## ScIn4 (I4/m)
DFT (r2SCAN) results
electronic DOS at the Fermi energy: 0.71 per eV per atom

## MnPtZn4 (P21/m)
DFT (r2SCAN) results
electronic DOS at the Fermi energy: 0.28 per eV per atom

## Y6ScPd3 (Cmc21)
DFT (r2SCAN) results
electronic DOS at the Fermi energy: 0.88 per eV per atom

## MgNb4Ru5 (P4/mmm)
DFT (r2SCAN) results
electronic DOS at the Fermi energy: 0.76 per eV per atom

## Y5Te7 (C2/m)
r2SCAN+rVV10 results
electronic DOS at the Fermi energy: 0.23 per eV per atom

## BaPdBi2 (Cmmm)
r2SCAN+rVV10 results
electronic DOS at the Fermi energy: 0.17 per eV per atom

## YbNiCu4 (F-43m)
DFT (r2SCAN) results
electronic DOS at the Fermi energy: 0.58 per eV per atom

## FeIrO4 (P2/c)
r2SCAN+U results
electronic DOS at the Fermi energy: 0.38 per eV per atom

## Sc4RhIr (C2/c)
DFT (r2SCAN) results
electronic DOS at the Fermi energy: 0.87 per eV per atom

## Hf2Pt9Cu (P4/mmm)
DFT (r2SCAN) results
electronic DOS at the Fermi energy: 0.73 per eV per atom

## BaMnGa2Ge (P4/mmm)
DFT (r2SCAN) results
electronic DOS at the Fermi energy: 0.32 per eV per atom

## Ti5Ta4Nb2 (P-1)
DFT (r2SCAN) results
electronic DOS at the Fermi energy: 1.41 per eV per atom

## MgIn4Sn4 (I4/mmm)
DFT (r2SCAN) results
electronic DOS at the Fermi energy: 0.45 per eV per atom

## YScPtGa (Amm2)
DFT (r2SCAN) results
electronic DOS at the Fermi energy: 0.69 per eV per atom

## Am5Ru2O12 (C2/m)
DFT (r2SCAN) results
electronic DOS at the Fermi energy: 0.52 per eV per atom

## La6CoIr2 (P21/c)
DFT (r2SCAN) results
electronic DOS at the Fermi energy: 1.04 per eV per atom